When SnSc$_3$N (Cmmm) is calculated with r2SCAN meta-GGA, the L* value is 72, the a* is -4, the CIE 1976 b* coordinate is 7 and the chroma in the CIE L*a*b* colour space is 8.
When Pa$_2$CoCeO$_8$ (P2/m) is calculated with r²SCAN+U, the 5d orbital population per Ce atom (occupied states) is 1.3, the centroid of the occupied Ce 5d PDOS (E$_{VBM}$ = 0) is -3.57 eV, the 4f orbital population per Ce atom (occupied states) is 0.8, the centroid of the occupied Ce 4f PDOS (E$_{VBM}$ = 0) is -1.86 eV, the 3d orbital population per Co atom (occupied states) is 7.2 and the centroid of the occupied Co 3d PDOS (E$_{VBM}$ = 0) is -2.60 eV.